{"formula": "CHNCHO adsorbed on Cu(111)", "xc": "rev-vdW-DF2", "sum of net atomic Bader charges over the adsorbate [e]": -0.69, "adsorption-induced work function change at a coverage of one adsorbate per 0.9 nm² [eV]": -0.61, "highest harmonic wavenumber of the adsorbate [cm-1]": 2919}
{"formula": "silicon nitride wet-etch step in which water, aided by H3PO4, cleaves the Si-N bond of the model cluster Si(NH2)2(OH)-NHSiH3 in aqueous solution", "case": "3 additional explicit H₂O, etchant at 1 mol L⁻¹, associative reaction path", "xc": "ωB97M-V/SMD//B3LYP-D4", "remark": "this method missed its lab check", "electronic energy change on forming the reactant complex from the isolated reactants [kJ/mol]": -76.0, "electronic energy of INT1 (adduct) relative to the isolated reactants [kJ/mol]": -124.4, "E_el(TS2, 2 H transfers) − E_el(separated reactants) [kJ/mol]": -105.2, "E_elec rel. to isolated reactants (2nd intermediate, adduct) [kJ/mol]": -145.5, "electronic energy at the third saddle point (forming Si···O bond) with the separated reactants taken as zero [kJ/mol]": -103.3, "electronic energy of the third intermediate (an adduct) with respect to the isolated reactants [kJ/mol]": -127.2}
{"formula": "SiH2Cl2 adsorbed on α-cristobalite SiO2(101) with 2.4 × 10¹⁴ OSiMe3 and 2.4 × 10¹⁴ OH per cm²", "case": "adsorbed without dissociation, 0.61/nm²", "xc": "RPA+rSE@PBEsol//r2SCAN+rVV10", "remark": "not checked against measurements; distant slab atoms move, so it may depend on the cell's size; one of several forms of this termination", "electronic adsorption energy ΔE_ads, exothermic negative [eV]": -0.46}
{"formula": "hexagonal WAl5", "sg": "P6322", "case": "(10-12) slab, outer planes as cut: Al2/AlW/Al2/AlW at depths of 0.0/0.5/1.0/1.5 Å", "xc": "RPBE//rev-vdW-DF2", "remark": "not checked against measurements", "specific surface energy (at mid-range chemical potentials) [J/m^2]": 1.88}